Simulation summary

barium iridium boride (Ba2Ir5B4) (Fmmm, orthorhombic)
functional: DFT-r2SCAN
imaginary dielectric function ε2 (interband only) at 3 eV: 11
imaginary dielectric function ε2 (interband only) at 5 eV: 8.9

barium indium aluminum germanide (Ba2InAl4Ge3) (P-4m2, tetragonal)
functional: DFT-r2SCAN
imaginary dielectric function ε2 (interband only) at 3 eV: 19
imaginary dielectric function ε2 (interband only) at 5 eV: 5.6

triiron silicide (Pm-3n, cubic)
functional: DFT-r2SCAN
imaginary dielectric function ε2 (interband only) at 0.5 eV: 61
imaginary dielectric function ε2 (interband only) at 0.75 eV: 35
imaginary dielectric function ε2 (interband only) at 1 eV: 22
imaginary dielectric function ε2 (interband only) at 1.25 eV: 21
imaginary dielectric function ε2 (interband only) at 1.5 eV: 25
imaginary dielectric function ε2 (interband only) at 2 eV: 28

Sr-Ag-Ga compound Sr3AgGa2 (Cmmm, orthorhombic)
functional: DFT-r2SCAN
imaginary dielectric function ε2 (interband only) at 3 eV: 6.4
imaginary dielectric function ε2 (interband only) at 5 eV: 4.2